DFT results

When a SnSiGe₂(010) slab (space group Pmc2₁) (slab thickness 14.2 Å, H-passivated) is calculated with LAK (remark: doubtful: it includes the strain energy of another functional's geometry), the surface energy γ relative to the bulk crystal and gas-phase H₂ is 0.322 J/m².

We ran r2SCAN meta-GGA on a SnGe₄Si(100) slab (space group I4̄m2) (slab thickness 8.2 Å, H-passivated) and found that its surface energy γ relative to the bulk crystal and gas-phase H₂ is 0.304 J/m².